First-principles data

1. Be₂Ge₂PSbAs₂ (space group P1, #1): B1WC computed band gap 0.56 eV
2. ScFe₄Si₂ (scandium iron silicide) (space group P4₂/mnm, #136), (001) face, 3.7 Å thick film: HSE06 computed band gap 0.00 eV
3. ErAu₂Sn intermetallic (space group I4/mmm, #139): HSE12s computed band gap 0.00 eV
4. Sc₃RhGaAl₂Ge₂ (space group Amm2, #38): AM05 computed band gap 0.00 eV
5. Y₅Ru₄Ni intermetallic (space group P4/mmm, #123): LDA computed band gap 0.00 eV
6. Pt₂PdNi₄ intermetallic (space group R3m, #160), (112̄0) face, 4.0 Å thick film: PBEsol computed band gap 0.00 eV
7. InCuSnS₃ (indium copper tin sulfide) (space group Ama2, #40): LAK computed band gap 1.17 eV
8. Y₂SnC (yttrium tin carbide) (space group P6₃/mmc, #194), (101̄0) face, 9.3 Å thick film: HSE06 computed band gap 0.00 eV
9. BiSb7 (space group R3m): HSE06 computed band gap 0.00 eV
10. Ta₂RuPt intermetallic (space group I4/mmm, #139), (100) face, 4.0 Å thick film: HISS+SOC computed band gap 0.00 eV
11. Ta₂TiO₆ (tantalum titanium oxide) (space group Cm, #8): vdW-DF2 (remark: doubtful: the gap is so narrow that the bands may be crossed or inverted) computed band gap 0.10 eV
12. MgSc₃In₂ intermetallic (space group P4/mmm, #123): r2SCAN+rVV10 computed band gap 0.00 eV
13. Ca3PdIn3Ge2 (space group P-62m): GAM computed band gap 0.00 eV
14. MgLa₂VO₆ (magnesium lanthanum vanadium oxide) (space group R3̄, #148): HSE06 computed band gap 2.80 eV
15. Sc₅Se₄S (space group Immm, #71), (010) face, 8.0 Å thick film: HSE06 computed band gap 0.00 eV
16. Fe₃CoNi intermetallic (space group P4mm, #99), (110) face, 6.9 Å thick film: vdW-DF-C09 computed band gap 0.00 eV
17. Ni₄Cu₃Al intermetallic (space group I4/mmm, #139), (100) face, 3.6 Å thick film: r²SCAN computed band gap 0.00 eV
18. Lu₂Ni₂In intermetallic (space group P4/mbm, #127), (100) face, 10.8 Å thick film: HSE06 computed band gap 0.00 eV
19. SnSi3 (space group Imm2): HSE06 computed band gap 0.69 eV
20. Na₂ZnSiSe₄ (space group I4̄, #82), (100) face, 13.3 Å thick film: HSE06 computed band gap 3.24 eV
21. Ba5Ag (space group P4/mmm), (110) surface, 5.9 Å film: HSE06 computed band gap 0.00 eV
22. In2Ga3As2Sb3 (space group Imm2), (100) surface, 8.6 Å film: HISS computed band gap 1.18 eV
23. CdIn₂Sn₆ intermetallic (space group Immm, #71): PBEsol computed band gap 0.00 eV
24. BaSr2PbO5 (space group P-42m): B3LYP computed band gap 1.98 eV
25. Fr₂SnI₄ (francium tin iodide) (space group I4/mmm, #139), (100) face, 12.3 Å thick film: MS0 computed band gap 1.35 eV
26. In₃GaAsSb₃ (space group R3m, #160), (112̄0) face, 6.7 Å thick film: r²SCAN computed band gap 0.43 eV
27. Nb₃Mo₂Ru intermetallic, slab cut parallel to the (010) plane, ~14 Å thick ({110} of the parent cubic lattice): HSE06 computed band gap 0.00 eV
28. CaY₂Ru intermetallic (space group P4/mmm, #123), (110) face, 7.2 Å thick film: HSE06 computed band gap 0.00 eV
29. VSn₂ intermetallic (space group P6₄22, #181): PBEsol computed band gap 0.00 eV
30. KIrS2 (space group P-3m1), (11-20) surface, 3.7 Å film: HSE06 computed band gap 0.94 eV
31. Cu3SbTe4 (space group Pmn21): HSE06 computed band gap 0.00 eV
32. MgHfPtZn intermetallic (space group F4̄3m, #216), (110) face, 4.5 Å thick film: LDA computed band gap 0.00 eV